Simulation summary

[HSE06 on r²SCAN geometries] amorphous multicomponent oxide with In, Ga and Zn cations in a mole ratio of 3:2:1, Ga atom (bonded to 4 O at 1.83 to 1.90 Å), defect-free, quenched sample 3 (remark: such values missed their lab check; a learned potential made the glass): C_Q (e²qQ/h) of ⁷¹Ga = -18.4 MHz
[r2SCAN meta-GGA] amorphous multicomponent oxide with In, Ga and Zn cations in a mole ratio of 1:2:1, Ga atom (bonded to 4 O; 3.91 Å from the defect) at an O vacancy (charge +2; the missing O was bonded to 1 In, 1 Ga and 1 Zn; nearest metals In at 2.1 Å, Zn at 2.3 Å, Ga at 2.6 Å, Ga at 3.7 Å and Ga at 3.9 Å) (remark: such values missed their lab check; a learned potential made the glass): C_Q (e²qQ/h) of ⁷¹Ga = -13.4 MHz, quadrupole asymmetry parameter η = 0.52
[HSE06 on r²SCAN geometries] amorphous In-Ga oxide (In:Ga = 1:1), Ga atom (bonded to 5 O; to 4 O without the defect; 2.12 Å from the defect) at an O vacancy (charge +2; the missing O was bonded to 1 In and 2 Ga; nearest metals Ga at 1.9 Å, Ga at 2.1 Å, In at 2.4 Å, In at 3.4 Å and In at 3.6 Å) (remark: such values missed their lab check; a learned potential made the glass): C_Q (e²qQ/h) of ⁷¹Ga = -22.1 MHz
[LAK on r²SCAN geometries] gallium zinc oxide (amorphous, 2 Ga per 1 Zn), Ga atom (bonded to 4 O; 3.71 Å from the defect) at an O vacancy holding one H (charge +1; as H on metal; the missing O was bonded to 2 Ga and 1 Zn; nearest metals Ga at 1.8 Å, Zn at 2.1 Å, Ga at 2.7 Å, Ga at 3.6 Å and Ga at 3.6 Å) (remark: such values missed their lab check; a learned potential made the glass): C_Q (e²qQ/h) of ⁷¹Ga = -15.3 MHz
[LAK on r²SCAN geometries] amorphous multicomponent oxide with In, Ga and Zn cations in a mole ratio of 1:3:6, Ga atom (neighbours O at 1.79, 1.83, 1.89 and 1.93 Å; nearest metal Zn at 3.16 Å; 2.5 Å from the defect) at interstitial H (charge +1; as a hydroxyl; nearest metals Ga at 2.5 Å, Zn at 2.6 Å, In at 3.0 Å, Zn at 3.0 Å and Zn at 3.1 Å) (remark: such values missed their lab check; a learned potential made the glass): C_Q (e²qQ/h) of ⁷¹Ga = 17.2 MHz, quadrupole asymmetry parameter η = 0.60
[LAK on r²SCAN geometries] gallium zinc oxide (amorphous, 5 Ga per 1 Zn), Ga atom (bonded to 4 O; 3.24 Å from the defect) at interstitial H (charge -1; as H on metal; nearest metals Ga at 1.5 Å, Ga at 2.7 Å, Ga at 2.8 Å, Ga at 3.2 Å and Zn at 3.4 Å) (remark: such values missed their lab check; a learned potential made the glass; usually not the lowest form at this charge): C_Q (e²qQ/h) of ⁷¹Ga = -15.3 MHz
[r2SCAN meta-GGA] amorphous Ga2O3, Ga atom (bonded to 4 O; 3.25 Å from the defect) at interstitial H (charge +1; as a hydroxyl; nearest metals Ga at 2.4 Å, Ga at 2.5 Å, Ga at 3.0 Å, Ga at 3.1 Å and Ga at 3.2 Å) (remark: such values missed their lab check; a learned potential made the glass): C_Q (e²qQ/h) of ⁷¹Ga = 11.1 MHz, quadrupole asymmetry parameter η = 0.15
[r2SCAN meta-GGA] amorphous Ga-Zn oxide (Ga:Zn = 1:2), Ga atom (bonded to 4 O at 1.81 to 1.90 Å), defect-free, quenched sample 7 (remark: such values missed their lab check; a learned potential made the glass): C_Q (e²qQ/h) of ⁷¹Ga = -17.5 MHz, quadrupole asymmetry parameter η = 0.73
[r2SCAN meta-GGA] amorphous multicomponent oxide with In, Ga and Zn cations in a mole ratio of 2:1:3, Ga atom (bonded to 4 O at 1.84 to 1.91 Å), defect-free, quenched sample 3 (remark: such values missed their lab check; a learned potential made the glass): C_Q (e²qQ/h) of ⁷¹Ga = 13.5 MHz, quadrupole asymmetry parameter η = 0.61
[HSE06 on r²SCAN geometries] amorphous multicomponent oxide with In, Ga and Zn cations in a mole ratio of 2:3:1, Ga atom (bonded to 4 O; 2.27 Å from the defect) at an O vacancy (charge +2; the missing O was bonded to 2 Ga and 1 Zn; nearest metals Ga at 1.7 Å, Ga at 2.3 Å, Zn at 2.5 Å, Ga at 3.4 Å and Zn at 3.7 Å) (remark: such values missed their lab check; a learned potential made the glass; includes a lasting rearrangement of the glass): C_Q (e²qQ/h) of ⁷¹Ga = -23.1 MHz
[r2SCAN meta-GGA] amorphous multicomponent oxide with In, Ga and Zn cations in a mole ratio of 1:4:1, Ga atom (bonded to 4 O; 2.78 Å from the defect) at interstitial H (charge -1; as H on metal; nearest metals In at 1.7 Å, Ga at 2.6 Å, In at 2.7 Å, Ga at 2.8 Å and Zn at 2.8 Å) (remark: such values missed their lab check; a learned potential made the glass; usually not the lowest form at this charge): C_Q (e²qQ/h) of ⁷¹Ga = 21.6 MHz, quadrupole asymmetry parameter η = 0.85
[LAK on r²SCAN geometries] indium gallium oxide (amorphous, 1 In per 2 Ga), Ga atom (bonded to 5 O; 3.85 Å from the defect) at an O vacancy (charge +2; the missing O was bonded to 2 In and 1 Ga; nearest metals Ga at 2.1 Å, In at 2.2 Å, In at 2.4 Å, Ga at 2.9 Å and Ga at 3.4 Å) (remark: such values missed their lab check; a learned potential made the glass): C_Q (e²qQ/h) of ⁷¹Ga = -21.1 MHz